First-principles data

WC run on LuScN₂ (P3m1, trigonal) finished: DOS near E_F (about ±0.4 eV) = 0.049 states/eV per atom
DFT-PBEsol run on Ga₃NPBi (P1, triclinic) finished: DOS near E_F (about ±0.4 eV) = 0.227 states/eV per atom, max. Γ phonon freq. (computed cell) = 547.7 cm^-1
optB88-vdW run on Mg2YSi2 (P4/mmm) finished: DOS near E_F (about ±0.4 eV) = 0.324 states/eV per atom
DFT-HSE06 run on AlSnSeS (Ima2, orthorhombic) finished: DOS near E_F (about ±0.4 eV) = 0.254 states/eV per atom, max. Γ phonon freq. (computed cell) = 469.4 cm^-1, E_mix (ref. AlSnS₂ and AlSnSe₂, both I4/mcm) = -1.399 meV/atom
DFT-PBEsol run on Hf₂ZrGa₃Al₆ (Fmmm, orthorhombic), biaxially strained by +1.6% in the (001) plane finished: DOS near E_F (about ±0.4 eV) = 0.313 states/eV per atom, strain energy = 7.763 meV/atom, mean in-plane stress σ_∥ (positive = tensile) = 4.374 GPa
PBEsol+SOC run on NbVF₆ (I4/mmm, tetragonal) finished: DOS near E_F (about ±0.4 eV) = 0.520 states/eV per atom, maximum site-projected spin moment = 2.276 μB, magnitude of the largest atomic orbital magnetic moment = 0.121 μB
r2SCAN+D3(BJ) run on Nb₃Sn₂S₅Se₅ (P3m1, trigonal) finished: DOS near E_F (about ±0.4 eV) = 0.382 states/eV per atom
AM05 run on Nb₂VMn₃ (P4/mmm, tetragonal) finished: DOS near E_F (about ±0.4 eV) = 0.582 states/eV per atom
DFT-HSE06 run on Pt₃Cu (P4/mmm, tetragonal) finished: DOS near E_F (about ±0.4 eV) = 0.869 states/eV per atom
DFT-r2SCAN run on CaPtGa2Sn (Fmm2) finished: DOS near E_F (about ±0.4 eV) = 0.344 states/eV per atom, max. Γ phonon freq. (computed cell) = 218.1 cm^-1
DFT-r2SCAN run on Ta₂NbPt₃Al₆ (Cmmm, orthorhombic) finished: DOS near E_F (about ±0.4 eV) = 0.424 states/eV per atom, max. Γ phonon freq. (computed cell) = 345.4 cm^-1
AM05 run on BaNi₂Sn₂O₇ (I4/mmm, tetragonal) (remark: not the ground state) finished: DOS near E_F (about ±0.4 eV) = 0.269 states/eV per atom, spin polarization near E_F = -23.40 %, maximum site-projected spin moment = 1.445 μB
BEEF-vdW run on TaNb₂Hg₆In₃ (Cmmm, orthorhombic) finished: DOS near E_F (about ±0.4 eV) = 0.589 states/eV per atom
DFT-HSE06 run on Sc₃Ti₃Ru₂Al₄ (I4/mmm, tetragonal) finished: DOS near E_F (about ±0.4 eV) = 0.530 states/eV per atom
TM run on La4Zn4Ge2InSn (Imm2) finished: DOS near E_F (about ±0.4 eV) = 0.716 states/eV per atom
DFT-HSE06 run on Re₂NiSn₃ (Cmmm, orthorhombic) finished: DOS near E_F (about ±0.4 eV) = 0.348 states/eV per atom
DFT-r2SCAN run on SbTe₃Se₂ (Pm, monoclinic) finished: DOS near E_F (about ±0.4 eV) = 0.395 states/eV per atom, max. Γ phonon freq. (computed cell) = 188.9 cm^-1
AM05 run on Mn₂PtNi₉ (P-3m1, trigonal) finished: DOS near E_F (about ±0.4 eV) = 1.315 states/eV per atom, spin polarization near E_F = -21.56 %, maximum site-projected spin moment = 3.339 μB
DFT-PBEsol run on RuPtO4 (Cmmm) finished: DOS near E_F (about ±0.4 eV) = 0.541 states/eV per atom, spin polarization near E_F = 5.87 %, maximum site-projected spin moment = 0.190 μB
DFT-r2SCAN run on MgAlB4 (P6/mmm), 1 + 1 superlattice finished: DOS near E_F (about ±0.4 eV) = 0.105 states/eV per atom, unscreened plasma energy averaged over polarisation directions = 6.278 eV, intraband plasma energy for polarisation parallel to the basal plane = 6.654 eV, intraband plasma frequency ω_p (E ∥ c) = 5.447 eV, bulk resistivity × MFP, directional mean = 15.19 10⁻¹⁶ Ω m², in-plane ρλ product = 13.95 10⁻¹⁶ Ω m²
vdW-DF2 run on Hf3Ti3Mo2Ga4 (C2/m) finished: DOS near E_F (about ±0.4 eV) = 0.550 states/eV per atom
rMS-RPBEl run on AlB2-type zirconium boride finished: DOS near E_F (about ±0.4 eV) = 0.102 states/eV per atom
DFT-r2SCAN run on Zr2TaN3 (C2/m) finished: DOS near E_F (about ±0.4 eV) = 0.358 states/eV per atom, max. Γ phonon freq. (computed cell) = 560.0 cm^-1
DFT-PBEsol run on Ta₆Ag₃Au (Amm2, orthorhombic) finished: DOS near E_F (about ±0.4 eV) = 0.584 states/eV per atom, G_H = 72.95 GPa, polycrystalline Young's modulus (Hill) = 194.1 GPa, max. Γ phonon freq. (computed cell) = 185.1 cm^-1, E_mix (ref. Ta₃Au₂ and Ta₃Ag₂, both I4/mmm) = -5.211 meV/atom, VRH Poisson's ratio = 0.330